r2SCAN predicts that Pt9AgZn2 (No. 123) has a reflectance at a wavelength of 450 nm of 63 %, a reflectance at a wavelength of 550 nm of 68 %, a reflectance at a wavelength of 633 nm of 72 % and a reflectance at a wavelength of 650 nm of 72 %.

r2SCAN predicts that LaWO4Br (No. 12) has an avg. Bader charge (La) of 2.25 e, an avg. Bader charge (W) of 2.98 e, an avg. Bader charge (O) of -1.13 e and an avg. Bader charge (Br) of -0.70 e.

r2SCAN predicts that ruthenium-99 Mössbauer spectra of Cs2RbRuO4 (No. 5) has a Ru Mössbauer shift δ (w.r.t. Ru metal) of 0.26 mm/s, a Ru quadrupole coupling constant of 0.09 mm/s, a Vzz at the Ru nucleus of 1.11 ×10²¹ V/m² and an electric field gradient asymmetry η at the ruthenium nucleus of 0.07.

r2SCAN predicts that NiPtGa (P63/mmc) has an avg. Bader charge (Ni) of -0.01 e, an avg. Bader charge (Pt) of -0.69 e and an avg. Bader charge (Ga) of 0.69 e.

r2SCAN+U gives MnNpCl5 (C2/c) a chlorine 3p band centre (filled states only, valence band top at zero) of -3.20 eV.

r2SCAN predicts that Ni3Pd2Pt3 (No. 47) has a Js of 0.47 T and a spin polarization ratio at the Fermi level of -64 %.

r2SCAN+rVV10 shifted to the HSE06 gap predicts that γ-glycine (C2H5O2N) has a direct optical absorption onset E_onset at 1 μm⁻¹ of 7.02 eV, a computed E_onset − Eg of 0.15 eV, a direct optical absorption onset E_onset at 10 μm⁻¹ of 7.50 eV, a direct absorption coefficient at 589 nm of 0.00 per μm and a photovoltaic efficiency limit of a 0.5 μm film from direct optical transitions of 0.0 %.

r2SCAN+rVV10 gives Y6Bi2TeSe3 (No. 12) a maximum ρλ over the transport axes of 35.4 ×10⁻¹⁶ Ω m².